Simulation summary

Task: estimate the SCAN result for Fe2OS (R-3m, #166) (at the lattice parameters of Co2OS).
Answer: magnetic moment per atom 0.00 Bohr magnetons per atom

Task: estimate the DFT-LDA result for MoWO6 (P4/mmm) (+1.5% biaxial strain in the (001) plane).
Answer: atomic volume 13.8 Å³/atom

Q: What does PBE+D3(BJ) give for ordered W0.75Mo0.25Se2 (Pmm2, #25) (under uniaxial strain of +1.5% in the [010] direction) (remark: doubtful)?
A: The electron band mass is 0.76 mₑ.

Task: estimate the DFT (PBEsol) result for Ba4Y2ScGaSe10 (Cm, #8) (remark: doubtful).
Answer: electron band mass 0.44 mₑ